DFT results

ordered HgS₀.₅Se₀.₅ (No. 156) (-1% biaxial strain in the (0001) plane) was studied in PBE, where its strain energy equals 1.466 meV per atom and its average of the two in-plane principal stresses (tension taken as positive) equals -0.805 GPa.

rutile TiO₂ (+2% uniaxial strain along [001]) was studied in Buckingham (force field), where its strain energy equals 4.503 meV per atom and its σ_uniaxial (tensile > 0) equals 7.082 GPa.

Within PET-OMat-S (machine-learned potential), MnCoNi₂ intermetallic (No. 47) (+1.5% uniaxial strain along [010]) is found to have a strain energy of 0.965 meV per atom and a σ_uniaxial (tensile > 0) of 1.935 GPa.

ordered Ge₀.₆Si₀.₄ (No. 160) (-0.8% biaxial strain in the (0001) plane) was studied in PET-OMAD-S (machine-learned potential), where its strain energy equals 1.424 meV per atom and its average of the two in-plane principal stresses (tension taken as positive) equals -1.348 GPa.

ordered In₀.₅Ga₀.₅As (No. 156) (-1.6% biaxial strain in the (0001) plane) was studied in GFN1-xTB (tight binding), where its strain energy equals 4.289 meV per atom and its average of the two in-plane principal stresses (tension taken as positive) equals -1.734 GPa.

ordered Hf₀.₂₅Ti₀.₇₅O₂ (No. 21) (+2.25% uniaxial strain along [100]) was studied in PBEsol, where its strain energy equals 2.888 meV per atom and its σ_uniaxial (tensile > 0) equals 3.568 GPa.

Within SevenNet-0 (machine-learned potential), barium strontium ruthenium oxide (BaSrRuO₄) (No. 107) (-4.5% biaxial strain in the (001) plane) is found to have a strain energy of 33.85 meV per atom and an average of the two in-plane principal stresses (tension taken as positive) of -9.434 GPa.

Within EAM (force field), Ta₂Co intermetallic (No. 140) (-2% biaxial strain in the (001) plane) is found to have a strain energy of 9.563 meV per atom and an average of the two in-plane principal stresses (tension taken as positive) of -4.785 GPa.

Ni₂In₃ intermetallic (No. 164) (+1% biaxial strain in the (11-20) plane) was studied in PBEsol (remark: doubtful), where its strain energy equals 1.772 meV per atom.

Within PET-OMAD-S (machine-learned potential), LaB₂C₂ (No. 127) (+0.5% uniaxial strain along [110]) is found to have a strain energy of 0.478 meV per atom and a σ_uniaxial (tensile > 0) of 2.491 GPa.

ruthenium oxide (RuO₄) (No. 15) (+1.6% uniaxial strain along [001]) was studied in rev-vdW-DF2, where its strain energy equals 0.023 meV per atom and its σ_uniaxial (tensile > 0) equals 0.281 GPa.

Within EAM (force field), Ni₃Cu₃Al₂ intermetallic (No. 115) (-1.5% biaxial strain in the (110) plane, other dimensions held) is found to have a strain energy of 2.642 meV per atom and an average of the two in-plane principal stresses (tension taken as positive) of -2.260 GPa.

ruthenium nickel silicide (RuNi₂Si₆) (No. 164) (+2.4% biaxial strain in the (0001) plane) was studied in PBEsol (remark: doubtful), where its strain energy equals 13.41 meV per atom.

Within PBE, Li3AlAs2Mo2O14 (P-1) (+2.4% uniaxial strain along [001]) is found to have a strain energy of 1.850 meV per atom and a σ_uniaxial (tensile > 0) of 2.387 GPa.

Within PBE+U, ordered Hf₀.₅Ti₀.₅O₂ (No. 119) (+2% biaxial strain in the (001) plane, other dimensions held) is found to have a strain energy of 13.04 meV per atom and an average of the two in-plane principal stresses (tension taken as positive) of 7.694 GPa.

ordered Zr₀.₅Ti₀.₅H (No. 6) (-1.5% biaxial strain in the (001) plane) was studied in PET-MAD-S 1.6 (machine-learned potential), where its strain energy equals 3.216 meV per atom and its average of the two in-plane principal stresses (tension taken as positive) equals -3.007 GPa.

Within PBE, strontium ruthenium tin oxide (Sr₃Ru₂SnO₉) (No. 65) (-1.5% biaxial strain in the (001) plane) (remark: doubtful) is found to have a strain energy of 7.137 meV per atom.

cesium sodium bismuth iodide (Cs₂NaBiI₆) (No. 225) (+0.75% biaxial strain in the (111) plane) was studied in PET-MAD-S 1.6 (machine-learned potential), where its strain energy equals 0.401 meV per atom and its average of the two in-plane principal stresses (tension taken as positive) equals 0.171 GPa.

Within LDA (VWN), orthorhombic InS (Pnnm) (-2.25% biaxial strain in the (001) plane) (remark: doubtful: it includes the strain energy of another functional's geometry) is found to have a strain energy of -0.296 meV per atom.

copper oxide (Cu₂O) (No. 224) (+2% uniaxial strain along [111]) was studied in PBEsol, where its strain energy equals 0.213 meV per atom and its σ_uniaxial (tensile > 0) equals 0.232 GPa.

calomel (HgCl) (-1% biaxial strain in the (100) plane) was studied in SevenNet-0+D3(BJ) (machine-learned potential), where its strain energy equals 0.474 meV per atom and its average of the two in-plane principal stresses (tension taken as positive) equals -0.264 GPa.

Within PBEsol, rubidium silver copper bromide (RbAgCuBr₄) (No. 131) (-1% biaxial strain in the (100) plane) is found to have a strain energy of 0.600 meV per atom and an average of the two in-plane principal stresses (tension taken as positive) of -0.268 GPa.

sodium barium lutetium selenide (Na₃BaLuSe₄) (No. 215) (+1.5% uniaxial strain along [001], other dimensions held) was studied in PET-MAD-S 1.6 (machine-learned potential), where its strain energy equals 0.966 meV per atom and its σ_uniaxial (tensile > 0) equals 0.620 GPa.

Mn₂PBr (No. 8) (+2% uniaxial strain along [100], other dimensions held) was studied in PET-OMat-S (machine-learned potential) (remark: doubtful: it relaxed to a cell whose proportions differ from the given one's by over 8%), where its strain energy equals 1.176 meV per atom and its σ_uniaxial (tensile > 0) equals 1.004 GPa.